Simulation summary

With HSE06 on r²SCAN geometries, we obtain for an O atom (bonded to 3 In and 1 Zn; 3.40 Å from the defect) at interstitial H (charge -1; as a hydroxyl; nearest metals Ga at 2.4 Å, Zn at 2.5 Å, Zn at 2.9 Å, Zn at 2.9 Å and Ga at 3.1 Å) in amorphous InGaZnO4 (cooled at 3 K/ps) (remark: such values missed their lab check; a learned potential made the glass; metals trap two of the electrons, and in HSE06 such forms are almost never as stable as charge +1) a quadrupole coupling C_Q of ¹⁷O of 2.84 MHz.